Simulation summary

Si-site W at the (113) twin boundary in the C54 phase of TiSi₂, Si site, 0.6 Å from GB plane, Γ = 1/(0.72 nm²), axes a < b < c
functional: r²SCAN
remark: not checked against measurements
segregation energy from a substitutional site in bulk TiSi2 (negative if bound): -1.08 eV